We ran DFT-r2SCAN on antipolar orthorhombic (Pbca) HfO2 with Al on 12.5% of the cation sites and compensating vacancies on 3.12% of the O sites (clamped to the polar phase's (001) plane at 0% biaxial strain, in its own lowest orientation, one quasi-random Hf28Al4O62 cell) (remark: not checked against measurements) and found that its smallest pseudocubic lattice constant is 4.982 Å, its pseudocubic lattice parameter b$_{pc}$, with a$_{pc}$ ≤ b$_{pc}$ ≤ c$_{pc}$ is 4.999 Å and its largest of the three pseudocubic cell lengths is 5.278 Å.
When antipolar orthorhombic (Pbca) ZrO2 with uncompensated vacancies on 3.12% of the O sites (clamped to the polar phase's (001) plane at 0% biaxial strain, in its own lowest orientation, Zr32O62 cell) is calculated with DFT (LDA) (remark: not checked against measurements), the smallest pseudocubic lattice constant is 4.984 Å, the pseudocubic lattice parameter b$_{pc}$, with a$_{pc}$ ≤ b$_{pc}$ ≤ c$_{pc}$ is 5.017 Å and the largest of the three pseudocubic cell lengths is 5.212 Å.
When antipolar orthorhombic Pbca HfO$_2$ with cation fractions of 6.25% lanthanum and 6.25% tantalum (in-plane cell vectors of the polar phase's (001) plane scaled by 0% biaxial strain, own orientation of lowest energy, one special quasi-random Hf$_{28}$La$_2$Ta$_2$O$_{64}$ cell) is calculated with DFT-PBEsol (remark: not checked against measurements), the smallest pseudocubic lattice constant is 5.032 Å, the pseudocubic lattice parameter b$_{pc}$, with a$_{pc}$ ≤ b$_{pc}$ ≤ c$_{pc}$ is 5.057 Å and the largest of the three pseudocubic cell lengths is 5.251 Å.
When Hf$_{0.5}$Zr$_{0.5}$O$_2$:Ho (12.5 cat%) in the monoclinic P21/c phase with compensating V_O on 3.12% of sites (fully relaxed Hf$_{14}$Zr$_{14}$Ho$_4$O$_{62}$ supercell, one special quasi-random structure) is calculated with DFT-HSE06 (remark: not checked against measurements), the smallest pseudocubic lattice constant is 5.182 Å, the pseudocubic lattice parameter b$_{pc}$, with a$_{pc}$ ≤ b$_{pc}$ ≤ c$_{pc}$ is 5.212 Å and the largest of the three pseudocubic cell lengths is 5.336 Å.
When monoclinic (P21/c) ZrO2 with Al on 6.25% of the cation sites and Cl on 3.12% of the anion sites (stress-free, one quasi-random Zr30Al2O62Cl2 cell) is calculated with DFT-PBEsol (remark: not checked against measurements), the smallest pseudocubic lattice constant is 5.146 Å, the pseudocubic lattice parameter b$_{pc}$, with a$_{pc}$ ≤ b$_{pc}$ ≤ c$_{pc}$ is 5.168 Å and the largest of the three pseudocubic cell lengths is 5.367 Å.
When polar orthorhombic (Pca21) HfO2 with Y on 12.5% of the cation sites and compensating vacancies on 3.12% of the O sites (clamped to the polar phase's (001) plane at +2% biaxial strain, in its own lowest orientation, one quasi-random Hf28Y4O62 cell) is calculated with DFT (LDA) (remark: not checked against measurements), the smallest pseudocubic lattice constant is 4.956 Å, the pseudocubic lattice parameter b$_{pc}$, with a$_{pc}$ ≤ b$_{pc}$ ≤ c$_{pc}$ is 5.117 Å and the largest of the three pseudocubic cell lengths is 5.291 Å.
When monoclinic (P21/c) HfO2 with Sr on 3.12% of the cation sites and Nb on 6.25% of the cation sites (stress-free, one quasi-random Hf29Nb2SrO64 cell) is calculated with DFT-PBEsol (remark: not checked against measurements), the smallest pseudocubic lattice constant is 5.104 Å, the pseudocubic lattice parameter b$_{pc}$, with a$_{pc}$ ≤ b$_{pc}$ ≤ c$_{pc}$ is 5.186 Å and the largest of the three pseudocubic cell lengths is 5.273 Å.
When the polar Pca2₁ phase of HfO$_2$ with 6.25 cat.% Ca and compensating vacancies on 3.12% of O sites (in-plane cell vectors of the polar phase's (111) plane scaled by -2% biaxial strain, own orientation of lowest energy, one special quasi-random Hf$_{30}$Ca$_2$O$_{62}$ cell) is calculated with DFT (LDA) (remark: not checked against measurements), the smallest pseudocubic lattice constant is 4.946 Å, the pseudocubic lattice parameter b$_{pc}$, with a$_{pc}$ ≤ b$_{pc}$ ≤ c$_{pc}$ is 5.012 Å and the largest of the three pseudocubic cell lengths is 5.146 Å.
We ran r2SCAN+rVV10 on t-Hf$_{0.25}$Zr$_{0.75}$O$_2$:La (P42/nmc) with 12.5% La on the cation sublattice and 3.12% charge-compensating V_O on the O sublattice (fully relaxed Zr$_{21}$Hf$_7$La$_4$O$_{62}$ supercell, one special quasi-random structure) (remark: not checked against measurements; the tetragonal cell is distorted, and is tetragonal only on average) and found that its smallest pseudocubic lattice constant is 5.166 Å, its pseudocubic lattice parameter b$_{pc}$, with a$_{pc}$ ≤ b$_{pc}$ ≤ c$_{pc}$ is 5.179 Å and its largest of the three pseudocubic cell lengths is 5.182 Å.
We ran DFT-HSE06 on t-Hf$_{0.25}$Zr$_{0.75}$O$_2$:Y (P42/nmc) with 6.25% Y on the cation sublattice and 1.56% charge-compensating V_O on the O sublattice (fully relaxed Zr$_{23}$Hf$_7$Y$_2$O$_{63}$ supercell, one special quasi-random structure) (remark: not checked against measurements) and found that its smallest pseudocubic lattice constant is 5.087 Å, its pseudocubic lattice parameter b$_{pc}$, with a$_{pc}$ ≤ b$_{pc}$ ≤ c$_{pc}$ is 5.093 Å and its largest of the three pseudocubic cell lengths is 5.178 Å.